formula; system; method; remark; result
acid hydrolysis of the Si–N bond in the silicon nitride cluster model Si(NH2)3-NH2 by H3O⁺ in aqueous solution; 1 extra explicit H2O, etchant concentration 1 mol/L, stepwise via adduct; DLPNO-CCSD(T)/CBS//B3LYP-D4 plus ωB97M-V/SMD solvation; "this method missed its lab check; the change with temperature is unreliable; with so few waters the barrier may be far off; ωB97M-V's Si-N barriers are far below those from measured etch rates"; "decadic logarithm of the Eyring–Polanyi rate per bond in s⁻¹ at 80 °C with etchant at 1 mol dm⁻³ 7.2; decadic logarithm of the Eyring–Polanyi rate per bond in s⁻¹ at 160 °C with etchant at 1 mol dm⁻³ 8.0"
Si–Ge bond oxidation in Si(OH)3-Ge(GeH3)3 (SiGe model cluster) by aqueous HO2⁻; stepwise oxidation mechanism, 3 additional explicit waters, etchant concentration 1 mol/L; PBE0-D3(BJ)/SMD//B3LYP-D4; "this method missed its lab check; the change with temperature is unreliable; a structure keeps a stray imaginary mode; ωB97M-V's barriers for Ge and SiGe are far above those from measured etch rates"; decadic logarithm of the Eyring–Polanyi rate per bond in s⁻¹ at 80 °C with etchant at 1 mol dm⁻³ 6.8
the aqueous cleavage of the Ge-O bond of Ge(GeH3)(OH)2-OGeH3 (a cluster model of germanium's native oxide) by H3PO4; 3 further explicit waters, etchant at 1 mol/L, associative path; LC-ωPBE-D3(BJ)/SMD//B3LYP-D4; "this method missed its lab check; the change with temperature is unreliable"; "decadic logarithm of the Eyring–Polanyi rate per bond in s⁻¹ at 80 °C with etchant at 1 mol dm⁻³ 4.1; decadic logarithm of the Eyring–Polanyi rate per bond in s⁻¹ at 160 °C with etchant at 1 mol dm⁻³ 3.6"
SiH2(OH)-GeH3 + NH4⁺/F⁻ (aqueous Si–Ge cleavage, SiGe cluster model); associative route in 1 M pre-associated etchant with 3 extra explicit solvent waters; ωB97M-V/C-PCM//B3LYP-D4; "this method missed its lab check; the change with temperature is unreliable; ωB97M-V's barriers for Ge and SiGe are far above those from measured etch rates"; log10 of the pseudo-first-order Eyring rate constant per bond in s⁻¹ at 80 °C and 1 mol/L preassociated etchant 5.6
OH⁻-mediated scission of the Si–As bond in SiF3–AsH2 in water (Si:As cluster model); 3 additional explicit H₂O, etchant at 1 mol L⁻¹, associative reaction path; DLPNO-CCSD(T)/CBS//B3LYP-D4 plus ωB97M-V/SMD solvation; "this method missed its lab check; the change with temperature is unreliable"; decadic logarithm of the Eyring–Polanyi rate per bond in s⁻¹ at 80 °C with etchant at 1 mol dm⁻³ 5.2
H3O⁺-assisted hydrolysis of InCl2(H2O)–SbH2 (a cluster mimicking InSb) at the In–Sb bond in water; 3 more waters included explicitly, 1 mol dm⁻³ etchant, proceeds by hydrolysis; r²SCAN-D4/SMD//B3LYP-D4; "this method missed its lab check; the change with temperature is unreliable; the metal has fewer neighbors than in many solids, so may react far more easily than its film; the metal may hold too few waters; ωB97M-V's barriers on metals are below measured ones"; "decadic logarithm of the Eyring–Polanyi rate per bond in s⁻¹ at 80 °C with etchant at 1 mol dm⁻³ -3.1; decadic logarithm of the Eyring–Polanyi rate per bond in s⁻¹ at 160 °C with etchant at 1 mol dm⁻³ -2.0"
aqueous cleavage of the Ti-N bond of Ti(OH)3-NHTi(OH)3 (a cluster model of the oxidised surface of a nitride of Ti) by two HF; route starting with metal binding of the new group, in 1 M pre-associated etchant with 3 extra explicit solvent waters; LC-ωPBE-D3(BJ)/SMD//B3LYP-D4; "this method missed its lab check; the metal has fewer neighbors than in many solids, so may react far more easily than its film; the metal may hold too few waters; ωB97M-V's barriers on metals are below measured ones; forms with a further bridge, which can be much lower, were left out"; log10 of the pseudo-first-order Eyring rate constant per bond in s⁻¹ at 25 °C and 1 mol/L preassociated etchant 5.7
the aqueous cleavage of the Si-Cl bond of Si(SiH3)3-Cl (a cluster model of silicon after a halogen's etch) by acid hydrolysis with H3O⁺; 4 further explicit waters, etchant at 1 mol/L, associative path; LC-ωPBE-D3(BJ)/SMD//B3LYP-D4; "this method missed its lab check; the change with temperature is unreliable; probably too high, as the hydronium must stay beside the bond"; "decadic logarithm of the Eyring–Polanyi rate per bond in s⁻¹ at 80 °C with etchant at 1 mol dm⁻³ 3.6; decadic logarithm of the Eyring–Polanyi rate per bond in s⁻¹ at 160 °C with etchant at 1 mol dm⁻³ 3.4"
silicon nitride wet-etch step in which water, aided by H3PO4, cleaves the Si–N bond of SiF2-NH in the ring cluster model SiF2NH(SiH2NH) in aqueous solution; 3 additional explicit H₂O, etchant at 1 mol L⁻¹, associative reaction path; r²SCAN-D4/SMD//B3LYP-D4; "this method missed its lab check; the change with temperature is unreliable; another path, with a much lower barrier, may be taken instead; ωB97M-V's Si-N barriers are far below those from measured etch rates"; "decadic logarithm of the Eyring–Polanyi rate per bond in s⁻¹ at 80 °C with etchant at 1 mol dm⁻³ 5.9; decadic logarithm of the Eyring–Polanyi rate per bond in s⁻¹ at 160 °C with etchant at 1 mol dm⁻³ 6.9"
aqueous cleavage of the Si-H bond of SiH-H on an edge of a ten-atom cage cut from silicon and capped with H, as on a (100) face (a cluster model of silicon) by HF2⁻ with NH4⁺; associative route in 1 M pre-associated etchant with 3 extra explicit solvent waters; ωB97M-V/C-PCM//B3LYP-D4; "this method missed its lab check; the change with temperature is unreliable"; log10 of the pseudo-first-order Eyring rate constant per bond in s⁻¹ at 80 °C and 1 mol/L preassociated etchant -2.0
the aqueous cleavage of the Si-H bond of Si(SiH3)2(OH)-H (a cluster model of silicon) by acid hydrolysis with H3O⁺; 3 further explicit waters, etchant at 1 mol/L, direct path with no adduct; LC-ωPBE-D3(BJ)/SMD//B3LYP-D4; "this method missed its lab check; the change with temperature is unreliable; probably too high, as the hydronium must stay beside the bond"; "decadic logarithm of the Eyring–Polanyi rate per bond in s⁻¹ at 80 °C with etchant at 1 mol dm⁻³ -6.0; decadic logarithm of the Eyring–Polanyi rate per bond in s⁻¹ at 160 °C with etchant at 1 mol dm⁻³ -4.2"
aqueous Zr(OH)3-OZr(OH)3 + F⁻ reaction (Zr–O cleavage, ZrO2 cluster model); pathway with the entering group first bound to the metal, at 1 M etchant with 4 more explicit waters; PBE0-D3(BJ)/SMD//B3LYP-D4; "this method missed its lab check; the change with temperature is unreliable; the metal has fewer neighbors than in many solids, so may react far more easily than its film; the metal may hold too few waters; ωB97M-V's barriers on metals are below measured ones; forms with a further bridge, which can be much lower, were left out"; decadic logarithm of the Eyring–Polanyi rate per bond in s⁻¹ at 80 °C with etchant at 1 mol dm⁻³ 5.1